With rev-vdW-DF2 on r²SCAN+rVV10 geometries, we obtain for one CO molecule on free-standing monolayer h-BN with a pyrene-shaped 16-atom pore (four fused rings) whose 10 edge atoms are each terminated by one H (relaxed defect with distinct sides, one designated upper) (remark: r2SCAN+rVV10 missed its lab check on the few such cases measured; partly strain, at r2SCAN+rVV10's lattice constant; only a gas that has settled in a well meets a barrier) an energy relative to the free gas (at the transition state for passing through) of -0.134 eV.